the gas-phase reaction AlMeCl2 + HF → AlMeFCl + HCl
functional: transition-state theory on PBE0-D3(BJ)
remark: not checked against measurements; the saddle lies below the separated products; the reactants first form a complex; the barrier from the reactants' complex may be much higher
log10(k′/s⁻¹), with k′ the pseudo-first-order rate constant at 100 Pa co-reactant and 300 °C: 6.2
log10(k′/s⁻¹), with k′ the pseudo-first-order rate constant at 100 Pa co-reactant and 400 °C: 5.7